DFT results

According to PET-OMat-S (machine-learned potential), hexagonal AuCd₅ intermetallic [P6̄2m] (remark: doubtful: it relaxed to a cell whose proportions differ from the given one's by over 8%; without LO-TO splitting) has a highest optical phonon frequency at Γ of 126 1/cm. According to DFT (r2SCAN), BeCd2Te3 [P3m1] (+2.4% biaxial strain in the (0001) plane, other dimensions held) (remark: without LO-TO splitting) has a highest optical phonon frequency at Γ of 462 1/cm. At the DFT (PBEsol) level, tetragonal Zr₄PdHg intermetallic [P4/mmm] (remark: without LO-TO splitting) shows a highest optical phonon frequency at Γ of 215 1/cm. According to hybrid DFT (HSE06), orthorhombic WPt intermetallic [Pmma] (remark: without LO-TO splitting) has a highest optical phonon frequency at Γ of 193 1/cm.